Simulation summary

r²SCAN gives TlGaO2 [R-3m, rhombohedral] a density of 9.69 g/cm³, an energy above competing phases of 167 meV/atom and a cohesive energy of 4.05 eV/atom.

r²SCAN predicts that La2BC [C2/m, monoclinic] has a formation energy of -0.39 eV/atom.